DFT-r2SCAN gives the 197Au Mössbauer spectrum of AuAgCuPd in P4mm, #99 a quadrupole splitting (QS) at the Au site of 0.36 mm/s, an EFG tensor eigenvalue Vzz for Au of 3.44 ×10²¹ V/m² and an EFG asymmetry parameter η at the Au site of 0.00.